First-principles data

Q: What does PBEsol (partly with r2SCAN force constants) + T-matrix and Boltzmann transport give for a Ru-for-Al substitution (Ru_{Al}) in aluminium nitride (q = -2, S = 3/2, n_def = 1×10²⁰ cm⁻³, without phonon–carrier scattering, orientational average) (remark: the same calculation in r2SCAN missed its lab check on dopants that give free carriers; the defect's scattering is probably a little low; leaves out scattering by the defect's spin or reorientation)?
A: The κph at T = 200 K is 127 W/(m·K), the κph at T = 400 K is 80.5 W/(m·K) and the κph at T = 600 K is 60.9 W/(m·K).

Q: What does r2SCAN meta-GGA give for a Ga-for-Nb substitution (Ga_{Nb}) in Nb₄N₃ [I4/mmm] (most stable of the symmetry-inequivalent sites) (remark: not checked against measurements)?
A: The heat of solution of gallium (references: bulk Ga and bulk Nb) is 2.69 eV.

Task: estimate the r2SCAN meta-GGA result for O on S's site next to Ta on Mo's site in 2H-MoS2 [P63/mmc] (2H polytype, at the measured lattice, charge -1, atom: Mo with 1 O at 2.08 Å and 5 S at 2.39 to 2.42 Å, 2.1 Å from the defect).
Answer: Mo Bader charge q (ground state) 1.35 e and Δq_Bader(Mo) relative to the pristine bulk 0.09 e

Q: What does LAK on r2SCAN geometries give for an O atom (bonded to 2 In and 2 Zn; 3.97 Å from the defect) at an O vacancy (charge +2; the missing O was bonded to 3 In and 1 Zn; nearest metals Zn at 2.1 Å, In at 2.5 Å, In at 2.6 Å, In at 2.8 Å and Zn at 3.1 Å) in non-crystalline In–Ga–Zn oxide with [In]:[Ga]:[Zn] = 5:1:3 (remark: such values missed their lab check; a learned potential made the glass; includes a lasting rearrangement of the glass)?
A: The ¹⁷O NMR quadrupolar coupling parameter C_Q is -1.32 MHz.

Task: estimate the rev-vdW-DF2 result for the reaction AlH2(CH3)* → AlH2* + CH3* on Al/Cu-terminated η2-CuAl(001) (axes b < c < a) (remark: this method puts whole depositions too far uphill).
Answer: energy change of the surface reaction, each species adsorbed on its own 0.14 eV

Task: estimate the optB88-vdW//rev-vdW-DF2 result for CHCHCCHCO adsorbed on the Ir(100) surface (remark: the same calculation in rev-vdW-DF2 missed its lab check).
Answer: formation energy w.r.t. CH₄(g) + H₂O(g) + H₂(g) 4.30 eV

Q: What does CCSD(T)//ωB97X-D3(BJ) give for the gas-phase dissociative electron attachment e⁻ + CuCp(C2H4) → Cu(C2H4) + Cp⁻ (remark: not checked against measurements)?
A: The thermochemical threshold at 0 K is 2.47 eV.

Q: What does RPBE//rev-vdW-DF2 give for RuCl₄* → RuCl₃* + Cl* on H-precovered, Al-terminated RuAl(100) (16.7 H/nm²) (surface cell area 1.07 nm²) (remark: the layer rearranges into a higher form than its reference, and a lower one may exist; it may split as it lands)?
A: The ETS − EIS, with the adsorbed reactant as initial state is 0.68 eV.

Q: What does r2SCAN meta-GGA give for amorphous indium yttrium oxide (In:Y = 5:1 in atomic ratio) with interstitial hydrogen (charge +1 (hydroxyl), O–In bond lengths 2.15 and 2.22 Å, H to next O 1.58 Å) (remark: a learned potential made the glass; this method's wavenumbers just missed their lab check)?
A: The ν_O-H (harmonic) is 2824 cm-1, the O-H bond length is 1.010 Å and the QTAIM charge of H is 0.62 e.

Task: estimate the r2SCAN+rVV10 result for a rearranged model of OH-containing a-SiO₂ with HCl adsorbed at an areal density of 0.7 nm⁻² (1.45 nm² surface cell) (remark: a rebuilt layer, which a real surface needn't reach; from a provisional projection; one patch of a glass that a learned potential made).
Answer: ICOHP_avg,before of retained O–Si back bonds for surface O that ends up bonded to 1 added H -8.69 eV and ICOHP_avg,after of retained O–Si back bonds for surface O coordinated by 1 added H -8.96 eV

Task: estimate the HSE06 hybrid DFT result for a vacancy of O in cubic Sc2O3 [Ia-3] (net spin 0 μB at charge 0 and 1 μB at charge -1) (remark: such values missed their lab check).
Answer: reorganization energy in charge state 0, from the optimized geometry of charge state -1 0.81 eV, Huang–Rhys factor in charge state 0, starting from the geometry of charge state -1 15, effective phonon frequency ħΩ for charge state 0 in the 0/-1 configuration coordinate diagram 45 meV, reorganization energy in charge state -1, from the optimized geometry of charge state 0 0.66 eV, Huang–Rhys factor in charge state -1, starting from the geometry of charge state 0 12 and effective phonon frequency ħΩ for charge state -1 in the 0/-1 configuration coordinate diagram 41 meV

Task: estimate the r2SCAN+rVV10 result for rs-ZnO with 4.17% Sn and 4.17% charge-compensating vacancies on the cation sites (cell and ions relaxed to zero stress, single Zn₄₄Sn₂O₄₈ SQS cell) (remark: this method missed its lab check).
Answer: E − Ewz 70.7 meV per formula unit

Q: What does RPBE//rev-vdW-DF2 give for SiH2Cl2 adsorbed on Si-terminated IrSi(011) (axes b < a < c) precovered with 4.4 PF3 per nm² (surface cell area 1.57 nm²) (remark: the same calculation in rev-vdW-DF2 missed its lab check on clean surfaces)?
A: The binding energy to the surface (negative if bound) is 0.19 eV.

Q: What does HSE06 on r2SCAN+rVV10 geometries give for AlN in the NaCl (B1) structure containing 6.25% magnesium and 2.08% tungsten on the metal sites (cell and ions relaxed to zero stress, single Al₄₄Mg₃WN₄₈ SQS cell) (remark: the same calculation in r2SCAN+rVV10 missed its lab check)?
A: The E − Ewz is 237.9 meV per formula unit.

Q: What does r2SCAN molecular dynamics give for a primary W recoil in tungsten(IV) selenide (2H, 6-fold Se-coordinated, 150 atoms at 0 K, r2SCAN+rVV10 cell, knock-on direction ~3° off [-1010], 38° off a bond direction, 1.6 Å miss distance to the W atom 2.9 Å downstream) (remark: not checked against measurements; from the kinematics of one head-on collision with a free atom)?
A: The minimum incident Xe ion energy to transfer the threshold displacement energy (any surviving defect) is 42.2 eV and the E_min of electrons to transfer Ed (any surviving defect) is 1430 keV.

Q: What does r2SCAN meta-GGA give for a C–F defect pair (C_{O}–F_{O}) in bixbyite diindium trioxide (charge -1, C1 symmetry, atom: the defect's F, with 4 In and 2 O as neighbours)?
A: The single-atom spring constant k_max along the stiffest direction with all other atoms clamped is 9.88 eV/Å², the intermediate principal value of the onsite force-constant tensor Φii (all other atoms clamped) is 5.85 eV/Å² and the minimum principal value of the onsite force-constant tensor Φii (all other atoms clamped) is 3.10 eV/Å².

Q: What does r2SCAN+rVV10 give for ZnO in the NaCl (B1) structure containing 4.17% lithium and 4.17% aluminum on the metal sites (cell and ions relaxed to zero stress, single Zn₄₄Li₂Al₂O₄₈ SQS cell)?
A: The effective CN of O is 5.8 and the mean bond distance of O to its bonded neighbours is 2.111 Å.

Q: What does r2SCAN with HSE06 band edges give for an interstitial Au atom (Auᵢ) in α-gallium sesquioxide [R-3c] (remark: a further charge may be stable; a lower state may be missing; the guest may have taken a host atom's site)?
A: The highest thermodynamically stable charge state is 5 e.

Task: estimate the LAK on r2SCAN geometries result for an O atom (bonded to 2 In, 1 Ga and 1 Zn; 2.78 Å from the defect) at an O vacancy (charge +2; the missing O was bonded to 1 In and 2 Ga; nearest metals Ga at 1.7 Å, Ga at 2.2 Å, In at 2.3 Å, Zn at 3.1 Å and In at 3.3 Å) in non-crystalline In–Ga–Zn oxide with [In]:[Ga]:[Zn] = 2:1:1 (remark: such values missed their lab check; a learned potential made the glass; includes a lasting rearrangement of the glass).
Answer: ¹⁷O NMR quadrupolar coupling parameter C_Q 2.10 MHz

Task: estimate the RPBE//rev-vdW-DF2 result for the reaction Rh(EtCp)(chd)* + O* → Rh(EtCp)* + cyclo[CH(O)CHCH2CH2CHCH]* on Rh(100) (chd: 1,3-cyclohexadiene) (remark: the path may rise further; only an estimate, as no saddle converged).
Answer: reaction barrier referenced to the separately adsorbed reactants 1.06 eV

Task: estimate the optB88-vdW//rev-vdW-DF2 result for adsorbed COOH on Me-amd-precovered (3.1 nm⁻²) Ru(0001) (1.59 nm² cell, Me-amd: N,N'-dimethylacetamidinate) (remark: the same calculation in rev-vdW-DF2 missed its lab check on clean surfaces; the clean surface's cell may differ in width).
Answer: change in adsorbate binding energy from the clean surface (positive = weakened, negative = strengthened) 0.16 eV

Task: estimate the HISS result for a Si dangling bond (backed by three Si) near the interface of SiO2 on Si(001) (model 3) (0.8 Å into the Si from interface 2, total charge 0, reaction: Si• + NH3 → Si-NH2 + H) (remark: one path at one site in one model; the bonds that change differ from those named; the released atom ends up bonded, not free; not checked against measurements).
Answer: ETS relative to neutral DB + NH₃(g) 1.54 eV

Task: estimate the r2SCAN+rVV10 result for the etch step (*O)SiF3 + HF(g) + HF(g) → *OH + HF(g) + SiF4(g) (HF breaking the last Si-O back bond, with a second HF as the proton's relay; once the site has reacted with 2 HF; the site also has a dative bond to *NH2) on a-Si₂N₂O (1.7 NH₂ nm⁻², 3.4 OH nm⁻², 3.4 NH nm⁻²) (Si with initial-state bonds to F at 1.64, 1.64 and 1.67 Å, to N at 1.75 Å and to O at 1.77 Å, 1.77 Å bond cleaving, in a 1.18 nm² cell) (remark: this method missed its lab check on barriers; a higher saddle may lie on the way; its edge-sharing tetrahedra may be unusually reactive; one patch of a glass that a learned potential made; one site of one small amorphous model; the reference surface relaxed to a lower form; the relay never takes the proton; the surface is metastable, as it has a lower form).
Answer: saddle-point energy relative to the separated-reactant asymptote 0.32 eV

Q: What does optB86b-vdW on r2SCAN geometries give for vacancy-assisted Hf migration in tungsten hemicarbide [P-31m] (substitutional on the W site, paired with a W vacancy, chemical potentials limited by the elemental phases or spontaneous vacancy formation, competing compounds neglected) (remark: the same calculation in r2SCAN missed its lab check; diffusion in real samples may be far faster)?
A: The activation energy of diffusion with equilibrium vacancies, W-rich is 4.64 eV and the activation energy of diffusion with equilibrium vacancies, C-rich is 4.57 eV.